First-principles data

orthorhombic intermetallic YLuAu6 (space group Pmm2, No. 25) by WC -> volume per atom 19.0 Å3/atom
tetragonal AgBHg2Se4 (space group I-4, No. 82), Au-for-Ag substitution (AuAg), 1 in every 4 substituted by r2SCAN+D3(BJ) (remark: doubtful: it includes the strain energy of another functional's geometry) -> substitutional energy 0.58 eV
hexagonal ZrNi3Si2 (zirconium nickel silicide) (space group P6/mmm, No. 191), Mo-for-Zr substitution (MoZr), 1 in every 6 substituted by DFT (PBEsol) -> electronic DOS in a window of about ±0.4 eV centered on the Fermi energy 0.763 states/eV per atom, cell spin magnetic moment 0.001 μB, max. atomic spin moment ms 0.000 μB
orthorhombic Co4Ge2HfSi2Ta2 (space group Immm, No. 71) by HSE12s -> electronic DOS in a window of about ±0.4 eV centered on the Fermi energy 0.323 states/eV per atom
tetragonal La2PdO2 (lanthanum palladium oxide) (space group I4/mmm, No. 139), Gd-for-La substitution (GdLa), 1 in every 10 substituted by TASK -> cell spin magnetic moment 7 μB, max. atomic spin moment ms 6.758 μB
tetragonal intermetallic TaV2Mn3 (space group P4/mmm, No. 123) by DFT (PBEsol) (remark: without LO-TO splitting) -> highest Γ-point phonon frequency 374 cm-1
tetragonal CuN2P (space group I-42d, No. 122), Fe-for-Cu substitution (FeCu), 1 in every 8 substituted by DFT (PBEsol) -> substitutional energy 1.08 eV
tetragonal ZrPd5As (zirconium palladium arsenide) (space group P4/mmm, No. 123), neutral As on the Pd site (AsPd) (11-fold site), supercell size: 28 atoms by DFT (r2SCAN) -> average outward displacement of the defect's nearest neighbors 0.043 Å, maximum displacement of a host atom from its unrelaxed position 0.134 Å
tetragonal MgCN2 (magnesium carbodiimide) (space group I-42d, No. 122), (110) surface plane, 15.8 Å thick film by DFT (PBEsol) (remark: doubtful: the cells may differ in a second way, such as a distortion that only some of them made, so their differences needn't come from the stated change) -> conduction band minimum below the vacuum level 2.29 eV
rhombohedral Mg2Se4TeZn3 (space group R3m, No. 160), (11-20) surface plane, 4.1 Å thick film by DFT (r2SCAN) -> ionization energy 6.07 eV
tetragonal intermetallic Fe4CoPd2Ni (space group P4mm, No. 99) by DFT (PBEsol) (remark: without LO-TO splitting) -> highest Γ-point phonon frequency 273 cm-1
tetragonal ordered InP0.8As0.2 (space group I-4, No. 82), (100) surface plane, 4.7 Å thick film by DFT (PBEsol) (remark: doubtful) -> work function Φ 4.42 eV
tetragonal intermetallic V2Pt3 (space group I4/mmm, No. 139), (110) surface plane, 3.8 Å thick film by DFT (r2SCAN) -> surface energy per unit area 2.55 J/m²
trigonal Pt2Ge (platinum germanide) (space group P31m, No. 157), Be-for-Ge substitution (BeGe) (site 1 of 2), 1 in every 9 substituted by DFT (r2SCAN) -> unit-cell parameter a 6.609 Å, length of lattice vector c 3.612 Å, average distance from the dopant site to its 9 nearest neighbors 2.479 Å, volume change per atom -1.916 %
Hf2CN (space group P4/nmm), (110) surface, 6.8 Å film by AM05 -> work function Φ 2.75 eV
BiAs2S4 (space group P1) by DFT (r2SCAN) -> unit-cell parameter a 7.107 Å, b 7.513 Å, length of lattice vector c 8.021 Å
orthorhombic BeHg2Te3 (beryllium mercury telluride) (space group Cmc21, No. 36), (100) surface plane, 6.5 Å thick film by hybrid DFT (HSE06) -> conduction band minimum below the vacuum level 3.54 eV
hexagonal LaRhGe (lanthanum rhodium germanide) (space group P63/mmc, No. 194), (11-20) surface plane, 8.5 Å thick film by DFT (PBEsol) -> calculated VBM–CBM gap 0.00 eV
tetragonal SrRuZnP (strontium ruthenium zinc phosphide) (space group P4/nmm, No. 129), (100) surface plane, 11.8 Å thick film by vdW-DF-C09 -> work function Φ 2.96 eV
trigonal CN6Nb6W (space group P3m1, No. 156) by hybrid DFT (HSE06) -> bulk elastic modulus 359 GPa
orthorhombic Ga2STe2 (space group Imm2, No. 44), (100) surface plane, 8.2 Å thick film by HSEsol+SOC -> ionization energy 6.01 eV
trigonal Hf2PtS6 (hafnium platinum sulfide) (space group P-3m1, No. 164), I-for-S substitution (IS) (site 3 of 3), 1 in every 24 substituted by rVV10 -> substitutional energy 0.96 eV
intermetallic Au4Cu2Zn3, film with its surfaces parallel to the (001) planes, thickness t ≈ 12 Å (ordered-cell indices), Cd substitution at the outermost Au sites by hybrid DFT (HSE06) -> calculated VBM–CBM gap 0.00 eV
orthorhombic intermetallic Fe2Ni3Al3 (space group Amm2, No. 38) by HISS -> calculated VBM–CBM gap 0.00 eV
Lu5ScIrO12 (space group P1) by DFT (PBEsol) (remark: doubtful: the gap is so narrow that the bands may be inverted) -> CBM effective mass 1.32 m0
monoclinic WAs2 (tungsten diarsenide) (space group C2/m, No. 12), Mn-for-W substitution (MnW), 1 in every 12 substituted by DFT (r2SCAN) -> substitutional energy -0.28 eV
1T-platinum disulphide, Co-for-Pt substitution (CoPt), x_Co = 16.7% by hybrid DFT (HSE06) (remark: doubtful) -> cell spin magnetic moment 0.223 μB, max. atomic spin moment ms 0.023 μB
Nb5V (space group C2/m) by PET-MAD-S 1.6 (machine-learned potential) -> frequency of the lowest Γ-point optical mode (negative values denote imaginary frequencies) 98.65 cm-1
Ba2AgZn3In4 (space group P-4m2), neutral H interstitial, 30-atom cell by BEEF-vdW -> electronic DOS in a window of about ±0.4 eV centered on the Fermi energy 0.506 states/eV per atom
monoclinic BiSb3Se4Te2 (space group Cm, No. 8), isolated sheet, N = 2 layers by HLE17 (remark: doubtful) -> conduction band minimum below the vacuum level 5.77 eV
tetragonal InSn3Se4 (indium tin selenide) (space group P4/mmm, No. 123) by DFT (PBEsol) (remark: without LO-TO splitting) -> highest Γ-point phonon frequency 129 cm-1
tetragonal intermetallic VIr3In2 (space group P4/mmm, No. 123), (101) surface plane, 5.6 Å thick film by DFT (r2SCAN) (remark: doubtful: it includes the strain energy of another functional's geometry) -> surface energy per unit area 1.79 J/m²